Computed values

| compound | space group | system | method | remark | result | expt. |
|---|---|---|---|---|---|---|
| Br2Cs2GeI4Sn | Pmmm, no. 47 | superlattice period 1 + 1 | GGA-PBE | doubtful: it includes the strain energy of another functional's geometry | formation energy -1.04 eV per atom | - |
| BaF2N2SrZn2 | P4mm, no. 99 | superlattice period 1 + 1 | GW (G₀W₀@PBE) | - | calculated band gap 2.03 eV | - |
| Cd2SSe2Sn2Te | Pmm2, no. 25 | superlattice period 2 + 2 | r²SCAN | - | density 6.267 g/cm³; mean distance to the nearest neighbour 2.873 Å; lattice constant a 4.185 Å; lattice constant b 5.947 Å; lattice constant c 8.303 Å | - |
| CoGeNiSi | Pm, no. 6 | superlattice period 2 + 2 | GGA-PBE | - | density 7.124 g/cm³; mean distance to the nearest neighbour 2.306 Å; lattice constant a 5.940 Å; lattice constant b 3.190 Å; lattice constant c 10.74 Å; β of the conventional cell 90.03 ° | - |
| AlCsF4 | I-4m2, no. 119 | - | r²SCAN | - | formation energy -3.55 eV per atom | - |
| BrIIn2 | Amm2, no. 38 | superlattice period 3 + 3 | GGA-PBE | - | mean electron effective mass 0.24 electron masses | - |
| Bi3N4 | - | sheet, two layers, turned 180°, N over N | PBE+D3(BJ) | - | lattice constant a 3.529 Å; mean distance to the nearest neighbour 2.122 Å; height between the outermost atoms 23.16 Å; spacing of the two layers' centres 13.49 Å | - |
| SnSb | P6/mmm | 3 + 3 superlattice | TPSS | - | calculated band gap 0.00 eV | SnSb (phase not stated): band gap 0 eV (a metal, no gap) |